According to PET-OMAD-S (machine-learned potential), a (0001) slab of AlZr3 (P63/mmc) (film 5.0 angstroms in thickness) has a surface energy of 1.57 J/m².
According to revPBE, the (100) surface of rutile SnO2 (P42/mnm) (4.8 Å film) (remark: doubtful: it includes the strain energy of another functional's geometry) has a surface energy of 0.87 J/m².
According to PBE, a (11-20) slab of Al2GaPAs2 (P3m1) (film 7.9 angstroms in thickness) (remark: doubtful: it includes the strain energy of another functional's geometry) has a surface energy of 0.69 J/m².
According to PBEsol, the (0001) surface of MnCo2 (P-3m1) (5.9 Å film) (remark: doubtful: it includes the strain energy of another functional's geometry) has a surface energy of 2.55 J/m².
At the LDA level, a (11-20) slab of Al4N3P (P3m1) (film 8.2 angstroms in thickness) shows a surface energy of 1.27 J/m².
At the LDA level, a (110) slab of WTiGe2Si2 (F222) (film 4.1 angstroms in thickness) (remark: doubtful: it includes the strain energy of another functional's geometry) shows a surface energy of 2.10 J/m².
At the r2SCAN level, a (001) slab of MoNb2Si6 (C222) (film 6.5 angstroms in thickness) shows a surface energy of 2.29 J/m².
According to PBEsol, a (100) slab of TiHfSi2 (Pmn21) (film 7.4 angstroms in thickness) has a surface energy of 2.14 J/m².